Q: What does GGA-PBEsol give for NbNi in Pmma (under uniaxial strain of +2.4% in the [001] direction) (remark: doubtful)?
A: The strain energy is 4.424 meV per atom.